First-principles data

## hexagonal TiMoN2 (space group P-6m2), (11-20) facet, 8.6 Å film
PBE results
surface energy σ: 2.54 J/m^2